{"formula": "MnUI₆", "sg": "P-31m", "xc": "r2SCAN+U+rVV10", "electrons per atom (filled shells, Mn 3d)": 5.2, "band centre from the valence band top (filled shells, Mn 3d) [eV]": -4.26, "electrons per atom (filled shells, U 6d)": 2.4, "electrons per atom (filled shells, U 5f)": 2.9, "band centre from the valence band top (filled shells, U 5f) [eV]": -0.72, "electrons per atom (filled shells, I 5p)": 5.2}
{"formula": "C7H14O6P2", "sg": "C2/c", "xc": "r2SCAN+rVV10", "electrons per atom (filled shells, C 2p)": 3.0, "band centre from the valence band top (filled shells, C 2p) [eV]": -4.20, "electrons per atom (filled shells, H 1s)": 0.7, "band centre from the valence band top (filled shells, H 1s) [eV]": -4.62, "electrons per atom (filled shells, P 3p)": 1.3, "band centre from the valence band top (filled shells, P 3p) [eV]": -4.72}
{"formula": "C10H9BrClNO2", "sg": "P21", "xc": "r2SCAN+rVV10", "electrons per atom (filled shells, N 2p)": 3.9, "band centre from the valence band top (filled shells, N 2p) [eV]": -4.96, "electrons per atom (filled shells, Br 4p)": 5.0, "band centre from the valence band top (filled shells, Br 4p) [eV]": -1.86, "electrons per atom (filled shells, Cl 3p)": 5.2, "band centre from the valence band top (filled shells, Cl 3p) [eV]": -2.23}
{"formula": "lanthanum chromium triantimonide (LaCrSb₃)", "sg": "Pbcm", "xc": "r2SCAN+rVV10", "electrons per atom (filled shells, La 5d)": 2.2, "band centre from the Fermi level (filled shells, La 5d) [eV]": -2.79, "electrons per atom (filled shells, La 4f)": 0.2, "band centre from the Fermi level (filled shells, La 4f) [eV]": -1.68, "electrons per atom (filled shells, Cr 3d)": 5.0, "band centre from the Fermi level (filled shells, Cr 3d) [eV]": -2.14}
{"formula": "CaNiAu", "sg": "Imma", "xc": "DFT-r2SCAN", "electrons per atom (filled shells, Ni 3d)": 9.0, "band centre from the Fermi level (filled shells, Ni 3d) [eV]": -1.33, "electrons per atom (filled shells, Au 5d)": 9.7, "band centre from the Fermi level (filled shells, Au 5d) [eV]": -5.17}
{"formula": "CuReF₆", "sg": "P-1", "xc": "DFT-r2SCAN", "electrons per atom (filled shells, Cu 3d)": 9.3, "band centre from the valence band top (filled shells, Cu 3d) [eV]": -2.09, "electrons per atom (filled shells, Re 5d)": 4.3, "band centre from the valence band top (filled shells, Re 5d) [eV]": -3.82, "electrons per atom (filled shells, F 2p)": 5.6, "band centre from the valence band top (filled shells, F 2p) [eV]": -5.53}
{"formula": "Zr₆IrSn₂", "sg": "P-62m", "xc": "DFT-r2SCAN", "electrons per atom (filled shells, Sn 5p)": 3.0, "band centre from the Fermi level (filled shells, Sn 5p) [eV]": -2.65}
{"formula": "Rb₃As₂Br₉", "sg": "P-3m1", "xc": "r2SCAN+rVV10", "electrons per atom (filled shells, Rb 4p)": 6.0, "band centre from the valence band top (filled shells, Rb 4p) [eV]": -9.99, "electrons per atom (filled shells, As 4s)": 1.9, "band centre from the valence band top (filled shells, As 4s) [eV]": -9.79, "electrons per atom (filled shells, As 4p)": 2.4, "electrons per atom (filled shells, Br 4p)": 5.4}
{"formula": "RhSbO₄", "sg": "Cmmm", "xc": "DFT-r2SCAN", "electrons per atom (filled shells, Rh 4d)": 7.2, "band centre from the Fermi level (filled shells, Rh 4d) [eV]": -2.75, "electrons per atom (filled shells, Sb 5s)": 0.7, "band centre from the Fermi level (filled shells, Sb 5s) [eV]": -10.21, "electrons per atom (filled shells, Sb 5p)": 1.1, "band centre from the Fermi level (filled shells, Sb 5p) [eV]": -6.98}
{"formula": "Sr₂CuAu₂", "sg": "Immm", "xc": "DFT-r2SCAN", "electrons per atom (filled shells, Cu 3d)": 9.9, "band centre from the Fermi level (filled shells, Cu 3d) [eV]": -2.46, "electrons per atom (filled shells, Au 5d)": 9.8, "band centre from the Fermi level (filled shells, Au 5d) [eV]": -4.76}
{"formula": "La₄NiTe₃", "sg": "Cmmm", "xc": "r2SCAN+rVV10", "electrons per atom (filled shells, La 5d)": 2.2, "band centre from the Fermi level (filled shells, La 5d) [eV]": -2.34, "electrons per atom (filled shells, La 4f)": 0.2, "band centre from the Fermi level (filled shells, La 4f) [eV]": -1.99, "electrons per atom (filled shells, Ni 3d)": 8.9, "band centre from the Fermi level (filled shells, Ni 3d) [eV]": -1.75}
{"formula": "tantalum dioxyfluoride (TaO₂F)", "sg": "Cc", "xc": "DFT-r2SCAN", "electrons per atom (filled shells, Ta 5d)": 2.2, "band centre from the valence band top (filled shells, Ta 5d) [eV]": -3.77, "electrons per atom (filled shells, O 2p)": 4.8, "band centre from the valence band top (filled shells, O 2p) [eV]": -2.22, "electrons per atom (filled shells, F 2p)": 5.6, "band centre from the valence band top (filled shells, F 2p) [eV]": -4.02}
{"formula": "CdNiSnO₄", "sg": "Imma", "xc": "r2SCAN+U", "electrons per atom (filled shells, Sn 5p)": 0.9, "band centre from the valence band top (filled shells, Sn 5p) [eV]": -4.54, "electrons per atom (filled shells, O 2p)": 5.2, "band centre from the valence band top (filled shells, O 2p) [eV]": -3.13}
{"formula": "Ba4InBi4", "sg": "P42/nmc", "xc": "r2SCAN+rVV10", "electrons per atom (filled shells, Ba 5p)": 6.0, "band centre from the Fermi level (filled shells, Ba 5p) [eV]": -13.41, "electrons per atom (filled shells, In 5s)": 1.2, "band centre from the Fermi level (filled shells, In 5s) [eV]": -5.59, "electrons per atom (filled shells, In 5p)": 2.1, "electrons per atom (filled shells, Bi 6s)": 1.8}
{"formula": "TiRhPtAu", "sg": "I-4m2", "xc": "DFT-r2SCAN", "electrons per atom (filled shells, Au 5d)": 9.6, "band centre from the Fermi level (filled shells, Au 5d) [eV]": -5.04}
{"formula": "Ti₃NbS₆", "sg": "R-3", "xc": "DFT-r2SCAN", "electrons per atom (filled shells, Ti 3d)": 2.8, "band centre from the Fermi level (filled shells, Ti 3d) [eV]": -3.19, "electrons per atom (filled shells, Nb 4d)": 4.1, "electrons per atom (filled shells, S 3p)": 4.6, "band centre from the Fermi level (filled shells, S 3p) [eV]": -4.27}